First-principles data

CuGa0.25B0.75S2 in I-42d, random alloy / HSE06 / computed bandgap bowing coefficient b 0.12 eV
SnSe0.75Te0.25 in Pnma, configurationally random alloy / HSE06 / computed bandgap bowing coefficient b 0.16 eV
SrZr0.75Hf0.25O3 in Pnma, configurationally random alloy / HSE06 / computed bandgap bowing coefficient b 0.22 eV
CdSn0.367Si0.633P2 in I-42d, configurationally random alloy / HSE06 / computed bandgap bowing coefficient b 0.18 eV
CdSn0.733Si0.267P2 in I-42d, random alloy / HSE06 / computed bandgap bowing coefficient b 0.63 eV
Bi1.267As0.733Te3 in R-3m, configurationally random alloy / HSE06 / computed bandgap bowing coefficient b 0.18 eV
BiAsTe3 in R-3m, configurationally random alloy / HSE06 / computed bandgap bowing coefficient b 0.28 eV